First-principles data

r²SCAN+rVV10 run on K2Na2ZnSb2 (space group R-3m), element: Zn finished: principal EFG component V_zz at Zn = -14.41 10²¹ V/m², asymmetry parameter of the electric field gradient at the zinc site = 0.00, ⁶⁷Zn QCC = 42.51 MHz, highest ⁶⁷Zn NQR frequency = 12.75 MHz